DFT results

Crystal	Theory	Remark	log10 of the forward rate constant in s⁻¹ at 200 °C	log10 of the forward rate constant in s⁻¹ at 300 °C	log10 of the forward rate constant in s⁻¹ at 400 °C	log₁₀(k_−1/s⁻¹), reverse step, per site with θ = 1 for each reacting adsorbate, T = 300 °C	log10 of the reaction probability per gas-surface collision at 300 °C
splitting of surface-bound CH3CH(CH3)NCCH2 into surface-bound CH3C(CH3)NCCH2 and one hydrogen adatom on the nickel/silicon-terminated (010) face of NiSi (b the shortest axis, c the longest)	harmonic transition-state theory on r2SCAN+rVV10//rev-vdW-DF2	the same calculation in rev-vdW-DF2 missed its lab check on barriers	4.3	5.7	6.7	5.1	0.0